Calculated properties

polar orthorhombic hafnium dioxide in No. 29, magnesium–carbon defect pair (Mg_Hf–C_O), charge +1, spin 1/2, on the O site with 3 Hf at a mean 2.10 Å, about C1 symmetry, nucleus: Hf with 7 O at 2.10 to 2.29 Å, 2.99 Å from the atom with the most spin | r2SCAN on HSE06 geometries (remark: the electron may be partly the host's own; the isotropic part lacks core polarization) | isotropic ¹⁷⁷Hf hyperfine coupling a 37.5 MHz | axial ¹⁷⁷Hf hyperfine coupling b (A∥ = a + 2b) 1.79 MHz